DFT results

Compound; Case; Theory; Remark; Result
Si(111), with one H on each top Si atom; etch step (*Si)3Si(OH) + HF(g) → (*Si)2SiF(OH) + *SiH (HF breaking the Si-Si back bond), 1.15 nm² cell; RPBE//r2SCAN+rVV10; not checked against measurements; "E_ads = E(surface + reactant) − E(surface) − E(reactant) -0.22 eV; product energy relative to the separated reactants 0.01 eV"
α-cristobalite SiO2(101) terminated by 4.9 non-geminal single silanol groups per nm²; "reaction O-SiMe3* + BCl3 → O-BCl2* + SiMe3Cl (inhibitor's displacement; following O-H* + SiMe3(NMe2) → O-SiMe3* + HNMe2; the grafted Si is bonded to one O of the surface), surface supercell of 1.63 nm²"; r2SCAN+rVV10; not checked against measurements; "adsorption energy before reaction, E(adsorbed) − E(separated) -0.66 eV; reaction energy after desorption of the gaseous product, relative to the separated reactants -0.32 eV; reaction energy excluding product desorption (separated reactants to adsorbed products) -0.87 eV; desorption energy of the volatile product 0.54 eV"